DFT results

compound	space group	method	remark	enthalpy of formation [eV/atom]
Ti5NbAl6	Immm	HSE06	doubtful: it includes the strain energy of another functional's geometry	-0.45